Computed values

Q: What does HSE06 hybrid DFT give for Ta4Pd3Te16 in C2/m (r2SCAN structure, axes b < c < a) (remark: without dispersion, so weakly bound layers or chains may lie too far apart)?
A: The product ρλ of resistivity and mean free path (constant mean free path, from the conductivity's mean over directions) is 50.4 ×10⁻¹⁶ Ω m².

Task: estimate the rev-vdW-DF2 result for the reaction Al(EtCp)* → Al* + (EtCp)* on Al-terminated NiAl(100) (remark: this method missed its lab check; the barrier may be far too high, as the path may not begin at the reactant's lowest pose).
Answer: energy of the transition state relative to the gas-phase reactant -2.12 eV

Q: What does r2SCAN meta-GGA give for an O atom (bonded to 2 Ga; to 3 Ga without the defect; 3.48 Å from the defect) at interstitial H (charge -1; as a hydroxyl; nearest metals Zn at 2.3 Å, Ga at 2.3 Å, Ga at 2.4 Å, Ga at 2.7 Å and Ga at 3.0 Å) in amorphous oxide of Ga and Zn in the atomic ratio 5:1 (remark: such values missed their lab check; a learned potential made the glass; metals trap two of the electrons; includes a lasting rearrangement of the glass)?
A: The quadrupole coupling C_Q of ¹⁷O is -5.69 MHz and the field-gradient asymmetry η is 0.81.

Task: estimate the HSE06 on r2SCAN+rVV10 geometries result for ZnO in the flat-layer P6_3/mmc-type hexagonal structure (planarity imposed), with Na on 4.17% and B on 4.17% of cation sites (zero stress, one Zn44Na2B2O48 special quasirandom structure (SQS)) (remark: not checked against measurements).
Answer: energy relative to the wurtzite phase 141.6 meV per formula unit